Simulation summary

HfTi3Si4 (space group Pm), neutral Ti vacancy (site 3 of 3), 32-atom cell, from the pure elements by PET-OMAD-S (machine-learned potential) → formation energy 3.21 eV
O1-nickel dioxide by DFT-LDA → volume 9.0 Å³/atom
Ni3Sn4 (space group C2/m, #12), (001) surface plane, 15.0-Å-thick slab by GGA-PBEsol → surface energy 1.08 J/m2
MgCdSe2 (space group P3m1), (11-20) surface, 8.6 Å film by MACE-MPA-0 (machine-learned potential) → surface energy 0.33 J/m2
indium(I) iodide (space group Cmcm, #63), (001) surface plane, 11.7-Å-thick slab by revTPSS → theoretical band gap 1.84 eV
Ti3AlO6 (space group R3, #146) by vdW-DF2 (remark: doubtful: it includes the strain energy of another functional's geometry) → formation energy -3.28 eV/atom
NaAgSc2Te4 (space group P4/mmm, #123) by r²SCAN → density of states within about 0.4 eV of the Fermi level 0.262 states/eV per atom
HfTiO4 (space group P2/c), (001) surface, 5.1 Å film by GGA-PBE → ionization energy 6.14 eV